First-principles data

formula  case  functional  remark  result
bare MgO(100)  Cl atom (bonded to Si, and to Mg of the surface; Cl-Si 2.11 Å, Cl-surface Mg 2.75 Å) of intact adsorbed SiHCl3, coverage 0.71 per nm²  r2SCAN ΔSCF on r2SCAN+rVV10 geometries  its lab check passed, but had no case like this; a bond of the surface opens  Cl 2p3/2 core ionization energy (relative to the vacuum level of the surface with no adsorbate, calibrated using one experimental peak) 204.21 eV
bare Al(111) surface  Cl atom (bonded to Al of the surface; one of 2 alike) of reacted Cl2 (split into 2 × Cl (on Al)), surface coverage 0.91 nm⁻²  RPBE ΔSCF on r2SCAN+rVV10 geometries  its lab check passed, but had no case like this; other products may be lower  Cl 2p3/2 binding energy (referenced to the Fermi level, calibrated to one measured line) 198.09 eV
CoSi2(111) (bare, Si-Co-Si termination)  Cl atom (in Cl3Nb; bonded to Nb, and to Si of the surface; one of 2 alike) of reacted NbCl5 (split into Cl3Nb (on Co and Si) and 2 × Cl (on Si)), surface coverage 0.91 nm⁻²  RPBE ΔSCF on r2SCAN+rVV10 geometries  its lab check passed, but had no case like this; other products may be lower  Cl 2p3/2 binding energy (referenced to the Fermi level, calibrated to one measured line) 198.52 eV
clean anatase TiO2(101)  Cl atom (bonded to Ti of the surface) of reacted SiCl4 (split into Cl3Si (on O and Ti) and Cl (on Ti)), surface coverage 0.86 nm⁻²  HSE06 ΔSCF on r2SCAN+rVV10 geometries  its lab check passed, but had no case like this; other products may be lower  Cl 2p3/2 core ionization energy (relative to the vacuum level of the surface with no adsorbate, calibrated using one experimental peak) 203.22 eV
bare Co(0001) surface  Cl atom (bonded to Ta, and to 2 Co of the surface; one of 2 alike) of intact adsorbed TaCl5, surface coverage 1.19 nm⁻²  PBEsol ΔSCF on r2SCAN+rVV10 geometries  its lab check passed, but had no case like this  Cl 2p3/2 binding energy (referenced to the Fermi level, calibrated to one measured line) 198.93 eV
bare monoclinic ZrO2(-111)  Cl atom (bonded to Si, and to Zr of the surface; one of 2 alike) of intact adsorbed SiCl4, coverage 0.75 per nm²  HSE06 ΔSCF on r2SCAN+rVV10 geometries  its lab check passed, but had no case like this; at best metastable, as a reacted form is lower  Cl 2p3/2 core ionization energy (relative to the vacuum level of the surface with no adsorbate, calibrated using one experimental peak) 204.28 eV
partially F-terminated AlN(0001) (three F to every four top Al atoms)  Cl atom (in ClH2Si; bonded to Si, and to Al of the surface) of reacted SiH2Cl2 (split into ClH2Si (on Al and F) and Cl (on Al)), surface coverage 1.00 nm⁻²  PBEsol ΔSCF on r2SCAN+rVV10 geometries  its lab check passed, but had no case like this; the slab has an unscreened polarization field; the slab's own field lowers the top's lines by roughly 0.55 eV against the substrate's; other products may be lower  Cl 2p3/2 core ionization energy (relative to the vacuum level of the surface with no adsorbate, calibrated using one experimental peak) 207.04 eV
bixbyite In2O3 exposing an adsorbate-free (111) plane  Cl atom (in Cl3Zr; bonded to Zr) of reacted ZrCl4 (split into Cl3Zr (on In and O) and Cl (on In)), surface coverage 0.56 nm⁻²  HSE06 ΔSCF on r2SCAN+rVV10 geometries  its lab check passed, but had no case like this; other products may be lower  Cl 2p3/2 core ionization energy (relative to the vacuum level of the surface with no adsorbate, calibrated using one experimental peak) 203.63 eV
α-cristobalite SiO2(101) with 4.9 single silanols per nm²  Cl atom (bonded to 2 Ga) of intact adsorbed Ga2Cl6, coverage 0.61 per nm²  r2SCAN ΔSCF on r2SCAN+rVV10 geometries  its lab check passed, but had no case like this; partly dissociated, with a bond stretched by over 18%  Cl 2p3/2 core ionization energy (relative to the vacuum level of the surface with no adsorbate, calibrated using one experimental peak) 205.91 eV
bare h-La2O3(0001)  Cl atom (bonded to 2 La of the surface) of reacted SiHCl3 (split into Cl2HSi (on La and O) and Cl (on La)), surface coverage 0.83 nm⁻²  r2SCAN ΔSCF on r2SCAN+rVV10 geometries  its lab check passed, but had no case like this; other products may be lower; a little less sure, as it converged slowly  Cl 2p3/2 core ionization energy (relative to the vacuum level of the surface with no adsorbate, calibrated using one experimental peak) 202.38 eV
Ir(111)-(2×2) with 0.25 ML of O in fcc sites  Cl atom (in Cl4Nb; bonded to Nb, and to Ir of the surface; Cl-Nb 2.82 Å, Cl-surface Ir 2.41 Å) of reacted NbCl5 (split into Cl4Nb (on Ir and O) and Cl (on Ir)), surface coverage 0.98 nm⁻²  PBEsol ΔSCF on r2SCAN+rVV10 geometries  its lab check passed, but had no case like this; other products may be lower  Cl 2p3/2 binding energy (referenced to the Fermi level, calibrated to one measured line) 197.61 eV
hydroxylated hexagonal (wurtzite) ZnO(10-10) with terminal OH at 3.0, bridging OH at 3.0 and H2O at 3.0 per nm²  Cl atom (in Cl3Si; bonded to Si; one of 3 alike) of the adsorbed product of the step O-H* + SiCl4 → O-SiCl3* + HCl, surface coverage 0.75 nm⁻²  r2SCAN ΔSCF on r2SCAN+rVV10 geometries  its lab check passed, but had no case like this; the product may have lower forms  Cl 2p3/2 core ionization energy (relative to the vacuum level of the surface with no adsorbate, calibrated using one experimental peak) 204.82 eV